Simulation summary

| formula | case | functional | remark | result |
|---|---|---|---|---|
| amorphous indium gallium oxide with an atomic In:Ga ratio of 1:1 | O atom (bonded to 4 In at 2.18 to 2.30 Å), defect-free, quenched sample 4 | HSE06 on r²SCAN geometries | such values missed their lab check; a learned potential made the glass | ¹⁷O quadrupole coupling C_Q (eQV_zz/h) 4.65 MHz |
| the gas-phase dissociative ionization e⁻ + InClI2 → InI2 + Cl⁺ + 2 e⁻ | - | r²SCAN-D4//ωB97X-D3(BJ) | not checked against measurements | thermochemical threshold at 0 K 16.57 eV |
| hydrogenated amorphous silicon carbonitride (SiCN:H) with 39% H (modelled as Si36N22C28H54) | reaction Si-N + H2S → Si-SH + H-N of one molecule with one Si-N bond, at one 1.73 Å bond picked as typical, with the attacked Si bonded to 2 N and 2 C, and the leaving N to 1 H and 2 Si at angles of 121° and 123° to the bond | PBE0-D3(BJ) on r²SCAN+rVV10 geometries | the glass is a bond-switching model | calculated Γ-point band gap of the cell before the molecule is introduced 5.67 eV; calculated Γ-point electronic gap of the cell in the initial state (molecule in place, not yet reacted) 5.69 eV |
| amorphous In-Ga-Zn oxide (In:Ga:Zn = 1:3:2) | O atom (bonded to 2 In and 1 Ga at 1.81 to 2.18 Å), defect-free, quenched sample 2 | LAK on r²SCAN geometries | such values missed their lab check; a learned potential made the glass | ¹⁷O quadrupole coupling C_Q (eQV_zz/h) 3.44 MHz |